Simulation summary

Ba3 Ca1 Sr2 Te6 (C2/m), at 600 K; r2SCAN+rVV10; lattice contribution to the thermal conductivity parallel to a 2.4 W m⁻¹ K⁻¹; κ_ph ∥ b 2.3 W m⁻¹ K⁻¹; κ_L,c 2.2 W m⁻¹ K⁻¹
Ba1 Ca1 Mg1 P2 (Cmc21), at 300 K; r2SCAN+rVV10; lattice thermal conductivity 2.9 W m⁻¹ K⁻¹; isotopically pure lattice thermal conductivity 3.0 W m⁻¹ K⁻¹; κ_lat (grain size 100 nm) 2.0 W m⁻¹ K⁻¹; phonon thermal diffusivity 2.0 mm²/s; C_V per unit volume 1.46 MJ/(m³ K); heat-capacity-weighted anharmonic linewidth (% of frequency) 1.6